compound  space group  theory  absorption cross section per unit volume of a small sphere in water from 400 to 700 nm [μm²/μm³]  absorption cross section per unit volume of a small sphere in water from 700 to 1350 nm [μm²/μm³]
Zn2Pt4Pd3  C2/m  r2SCAN meta-GGA  18  3.1
SnRh2Ca2  C2/c  r2SCAN meta-GGA  18  5.6
Ni2LuB2C  I4/mmm  r2SCAN meta-GGA  17  5.9
Ca2YZrAs4  P2/m  r2SCAN meta-GGA  20  8.4
Ag4RhSc5  P4/mmm  r2SCAN meta-GGA  26  9.9
Zn3Co5  Cmmm  r2SCAN meta-GGA  18  4.2
In2MnSc6  P-62m  r2SCAN meta-GGA  19  7.1
Ta3CrB8  P6/mmm  r2SCAN meta-GGA  18  3.3
PtRu2V  P4/mmm  r2SCAN meta-GGA  6.3  2.5
Au2Ag3Mg4  C2/m  r2SCAN meta-GGA  16  2.0
Hf5CN4  R-3m  r2SCAN meta-GGA  57  0.88
ErS2  P4/nmm  r2SCAN meta-GGA  32  2.1
Ta3SnS8  P6_3mc  r2SCAN meta-GGA  18  9.0
Mn4ZrSc  F-43m  r2SCAN meta-GGA  15  4.4
HfNbSn  I4mm  r2SCAN meta-GGA  11  3.7
Co5TiSc4  P4/mmm  r2SCAN meta-GGA  10  7.0
Ti2MnRu  Fm-3m  r2SCAN meta-GGA  9.5  4.7
Nb2ScC3  Pnma  r2SCAN meta-GGA  11  9.0
Rh2MgSc  Fm-3m  r2SCAN meta-GGA  23  5.6
Zr2MgAs2  P4/mbm  r2SCAN meta-GGA  11  3.6
Bi4Au5Pd  I4  r2SCAN meta-GGA  14  2.8
Rh2Cm2O7  Fd-3m  r2SCAN meta-GGA  4.9  12
AuSc4C2As  P-6m2  r2SCAN meta-GGA  15  7.0
Zr5MgP6  C2/m  r2SCAN meta-GGA  15  11